At the r2SCAN+rVV10 level, an isolated slab with 6 metal-atom layers built from bulk P21/c HfO₂ in the (010) orientation (biaxial strain ε = +1.5%, bare surfaces) (remark: not checked against measurements) shows a d_1,2 (cation layers numbered from the surface, mean of both surfaces) of 2.349 angstrom, a d_2,3 (cation layers numbered from the surface, mean of both surfaces) of 2.613 angstrom and a d_3,4 (cation layers numbered from the surface, mean of both surfaces) of 2.539 angstrom.
According to BEEF-vdW on rev-vdW-DF2 geometries, an ordered monolayer of the phosphonic acid C10H6F17O3P (R-PO(OH)2 → RPO3H* + H*, R = 1H,1H,2H,2H-perfluorodecyl, H* on a surface anion) on bare Cu2O(111) (remark: not checked against measurements; a non-stoichiometric surface may be more stable; a small difference, which magnifies errors; at one density or more, includes a rearrangement of the surface; at one density or more, a proton has passed between the heads, so the equation gives their average form) has a reaction energy ΔE_r per molecule inserted into the monolayer (from 2.15 to 3.23 molecules/nm², negative if downhill) of -3.5 eV.
At the ωB97M-V//ωB97X-D3(BJ) level, the gas-phase dissociative ionization e⁻ + BMeCl → BCl⁺ + CH3 + 2 e⁻ (remark: not checked against measurements) shows a thermodynamic threshold energy at 0 K of 12.64 eV.
At the LAK on r2SCAN geometries level, an O atom (bonded to 1 In, 1 Ga and 2 Zn; 2.93 Å from the defect) at an O vacancy holding one H (charge +1; as H on metal; the missing O was bonded to 1 Ga and 2 Zn; nearest metals Ga at 1.8 Å, Zn at 2.0 Å, Zn at 2.5 Å, Zn at 3.5 Å and Zn at 3.7 Å) in amorphous InGaZnO_x (In/Ga/Zn molar ratio 1/1/2) (remark: such values missed their lab check; a learned potential made the glass) shows a C_Q(¹⁷O) of 2.27 MHz.
At the r2SCAN-D4//ωB97X-D3(BJ) level, the gas-phase dissociative electron attachment e⁻ + Rh(hfac)(CO)2 → Rh(hfac)(CO)⁻ + CO (hfac: hexafluoroacetylacetonato) (remark: not checked against measurements) shows a thermodynamic threshold energy at 0 K of 0.03 eV.
According to r2SCAN meta-GGA, an O atom (bonded to 1 In, 1 Ga and 1 Zn; 2.44 Å from the defect) at interstitial H (charge -1; as H on metal; nearest metals Ga at 1.7 Å, In at 1.8 Å, Zn at 2.7 Å, In at 3.2 Å and In at 3.3 Å) in amorphous InGaZnO_x (In/Ga/Zn molar ratio 3/1/1) (remark: not checked against measurements; a learned potential made the glass; usually not the lowest form at this charge; without the cell's charged background, about 0.2 eV higher per unit of positive charge; with the core hole its sign may differ) has an initial-state chemical shift of the O 1s binding energy from its mean in the defect-free film of -0.08 eV and an initial-state contribution to the O 1s binding energy shift, referenced to the same atom with no defect present of -0.30 eV.
At the r2SCAN with HSE06 band edges level, interstitial B (Bᵢ) in orthorhombic Ta₃N₅ (Δμ_i = 0 for all elements, relative to the elemental phases) (remark: a lower state may be missing; not checked against measurements) shows a defect formation energy at mid-gap of -1.73 eV and a preferred defect charge q with the electron chemical potential at mid-gap of 3 e.
According to PBEsol + Boltzmann transport with a constant mean free path, Y₂Rh₃Sn₅ in Cmc2₁ (after r2SCAN structural relaxation, unit cell with a < c < b) (remark: the same calculation in r2SCAN missed its lab check; so anisotropic that a polycrystal's value can lie far from the mean) has a Hall carrier density at 295 K from the absolute value of the average Hall coefficient of 1.15 ×10²² cm⁻³ and a Hall-effect mobility at 295 K per nm of carrier mean free path of 2.37 cm²/Vs.
According to r2SCAN+rVV10, H₂/(2×1)-O/Mo(110) with half a monolayer of threefold-site O (non-dissociative adsorption, θ = 0.89 nm⁻²) has a net Bader charge of the adsorbate of -0.12 e and a Φ(with adsorbate) − Φ(without adsorbate) of -0.08 eV.
According to r2SCAN+rVV10, tetragonal BaTiO₃ with Hf replacing Ti at the 180° domain wall on (100) (a and b locked to those of SrTiO₃, defect with q = 0 at (0.5, 0.5, 0.5) (non-polar parent cell, fractional), A_wall = 65 Å² per defect) has a shortest bond distance around Hf at the energetically preferred domain-wall site of 2.03 angstrom, a Bader partial charge of the hafnium atom at its most favorable site at the domain wall of 2.64 e, a minimum bond length at Hf in the domain where the defect is lowest in energy of 2.03 angstrom and a q_Bader(Hf) in the preferred domain of 2.64 e.
At the HSE06 hybrid DFT level, a Sn vacancy (VSn) in rutile SnO₂ (charge -2, spin 1, about Ci symmetry, nucleus: O with 3 Sn at 2.07 to 2.08 Å, 2.63 Å from the atom with the most spin, mean of 2 alike) (remark: this charge is never the stable one) shows a ¹⁷O isotropic hyperfine coupling constant of -6.03 MHz, an anisotropic part b of the ¹⁷O hyperfine interaction (A∥ = a_iso + 2b) of -5.48 MHz, an e²qQ/h for ¹⁷O of 5.87 MHz, a nuclear quadrupole coupling asymmetry η of 0.12, a Voronoi spin population of the atom of 0.058 electrons and a l = 0 projected spin population in the atom's PAW sphere of 0.002 electrons.
At the HSE06 (relaxed in HSE06) level, hydrogen interstitial (H_i) in a-In-Ga-Zn-O with In:Ga:Zn = 4:1:1 (structure 5, 174 atoms per cell, E_F = E_C, μ = ½E(H₂)) (remark: a learned potential made the glass; the activation energy is too high, to judge by measurements) shows an E_f + E_m (lowest formation energy, long-range migration barrier), q = +1 of 0.01 eV.
According to HSE06 on r2SCAN geometries, an O atom (bonded to 1 Ga and 2 Zn; 2.59 Å from the defect) at interstitial H (charge -1; as a hydroxyl; nearest metals Zn at 2.1 Å, Zn at 2.3 Å, Ga at 2.3 Å, In at 2.7 Å and In at 3.0 Å) in amorphous InGaZnO_x (In/Ga/Zn molar ratio 2/1/1) (remark: such values missed their lab check; a learned potential made the glass; it may ionize in a larger cell; metals trap two of the electrons, and in HSE06 such forms are almost never as stable as charge +1; the sign means little, as η is near 1) has a C_Q(¹⁷O) of 4.85 MHz.
At the LAK on r2SCAN geometries level, an O atom (bonded to 1 In and 2 Ga; 2.57 Å from the defect) at an O vacancy (charge 0; the missing O was bonded to 3 In and 1 Ga; nearest metals In at 1.8 Å, In at 2.0 Å, In at 2.2 Å, Ga at 2.4 Å and Ga at 3.3 Å) in amorphous InGaZnO₄ (remark: such values missed their lab check; a learned potential made the glass) shows a C_Q(¹⁷O) of 6.17 MHz.
At the r2SCAN+rVV10 level, dicobalt hexacarbonyl tert-butylacetylene adsorbed on bare Co(0001) (non-dissociative adsorption, θ = 0.68 nm⁻²) shows a maximum adsorption-induced C–H bond length change of 0.129 angstrom.
At the ωB97X-D3(BJ) level, the gas-phase ligand-exchange reaction SnCl₂ + Si₂H₆ → SnHCl + SiH₃SiH₂Cl shows a ΔS‡(298 K, 1 bar) relative to separated reactants on the singlet surface of -163.3 J/(mol K) and a zero-point energy correction to the activation enthalpy from separated reactants (singlet pathway) of 3.4 kJ/mol.
At the DD-r2SCAN level, Mg replacing Ga (MgGa) in β-Ga₂O₃ (Ga site, CN = 6 (O), d_avg = 2.00 Å, M = 1 μB (q = 0), 0 μB (q = -1)) (remark: this level is far from its measurements; such values missed their lab check) shows a vertical transition energy for radiative electron capture, initial charge state 0 of 2.47 eV and a vertical absorption energy for exciting an electron from the defect at charge -1 to the conduction band of 5.14 eV.
At the r2SCAN on r2SCAN+rVV10 geometries level, a surface N atom (bonded to H and 3 Ga; donating an H bond to F; 1.6 Å below the surface's top heavy atom; one of 6 alike) of GaN(10-10), with one F on each top Ga and one H on each top N shows a Bader charge on N in the ground state of -1.52 e and a Bader atomic charge q(N) in the core-hole final state, hole charge counted of -1.34 e.
According to ωB97M-V//ωB97X-D3(BJ), the gas-phase dissociative ionization e⁻ + ZnF(acac) → Zn(acac)⁺ + F + 2 e⁻ (acac: acetylacetonato) (remark: not checked against measurements) has a thermodynamic threshold energy at 0 K of 12.10 eV.
At the HSE06 hybrid DFT level, one Cl atom replacing one O atom in amorphous In-Ga-Zn oxide (In:Ga:Zn atomic ratio 5:1:6) (remark: a learned potential made the glass; not checked against measurements) shows a standard deviation σ of the site-resolved reaction energies for filling oxygen vacancies of charge 0 from ½Cl₂ to give defects of charge +1 with the Fermi level at the bottom of the conduction band of 0.52 eV and a standard deviation σ of the site-resolved reaction energies for filling oxygen vacancies of charge +2 from ½Cl₂ to give defects of charge +1 with the Fermi level at the bottom of the conduction band of 0.28 eV.
At the r2SCAN+rVV10 level, a free-standing (001) film of 6 cation layers cut from monoclinic (P21/c) ZrO2 (with 2 NH3 taken up on each face per 27 Å² cell) (remark: not checked against measurements) shows a deviation of the cation interplanar spacing d_1,2 from its bulk value (planes indexed from the surface, averaged over the two film surfaces) of 0.6 %, a deviation of the cation interplanar spacing d_2,3 from its bulk value (planes indexed from the surface, averaged over the two film surfaces) of 0.0 % and a deviation of the cation interplanar spacing d_3,4 from its bulk value (planes indexed from the surface, averaged over the two film surfaces) of 0.1 %.
According to RPBE, diffusion of the Al self-interstitial along the Σ9 (221)[1-10] symmetric tilt grain boundary in CsCl-type RuAl (remark: not checked against measurements; a path might leave an antisite behind; may depend on the cell's width; the defect's lowest form includes an antisite, and might come apart) has a lowest-direction migration energy relative to bulk of 2.06 eV and a migration barrier in the easiest direction minus the bulk's, plus the segregation energy of -2.72 eV.
At the r2SCAN+rVV10 level, SiH₄ on 1 ML CH₃-capped Si(111) (one CH₃ atop each top Si) (non-dissociative adsorption, θ = 0.87 nm⁻²) shows a net Bader charge of the adsorbate of 0.00 e and an adsorption-induced change in vacuum level, ΔE_vac of 0.01 eV.
At the ωB97X-D3(BJ) level, gaseous ZrCl3(OAc)⁻ (doublet, anion of: (acetato)trichlorozirconium) shows a maximum Hirshfeld N_α − N_β on one Cl atom of 0.07 and a Hirshfeld spin population on the acetato ligand of 0.09.